Simulation summary

| formula | case | theory | remark | result |
|---|---|---|---|---|
| an interstitial O2 molecule in amorphous InGaZnO4 | at a site beside a void where it rests at charge 0 as a triplet O2 molecule, with O bonded to In at 2.62 Å, and O bonded to no metal | DD-PBE0 | a learned potential made the glass; not checked against measurements, and a related check on crystals missed; one site in one model | transition level ε(0/−) measured down from the CBM 1.05 eV |
| interstitial H in amorphous In-Ga-Zn oxide (In:Ga:Zn = 1:3:2) | 168-atom sample no. 2 | HISS | a learned potential made the glass; not checked against measurements | depth of the (+1/-1) level below the conduction band edge with each charge state at its most stable site and only the hydride counted at -1 -0.24 eV; energy separation EC − ET for the +1/-1 transition between the lowest-energy sites of the two charge states -0.13 eV |
| substitutional fluorine impurity (F_O) in an amorphous oxide of Ga and Zn in the atomic ratio 1:1 | at an O site with original bond lengths of 1.83 and 1.84 Å (Ga–O) and 1.98 Å (Zn–O) | HSE06 | a learned potential made the glass; not checked against measurements; one site in one model | transition level ε(+/−) measured down from the CBM -0.10 eV |
| O interstitial in amorphous In-Ga-Zn-O (In:Ga:Zn = 3:2:1) | at a site where it rests at charge 0 as a peroxide ion, with O bonded to In at 2.15 Å, Zn at 2.17 Å, In at 2.55 Å, and O bonded to Ga at 1.88 Å, Zn at 2.19 Å | HSE06 (relaxed in HSE06) | a learned potential made the glass; not checked against measurements, and a related check on crystals missed; one site in one model | transition level ε(0/−) measured down from the CBM 0.48 eV; transition level ε(−/2−) measured down from the CBM 1.22 eV; transition level ε(0/2−) measured from the VBM 1.65 eV; transition level ε(0/−) measured from the VBM 2.02 eV; transition level ε(−/2−) measured from the VBM 1.28 eV |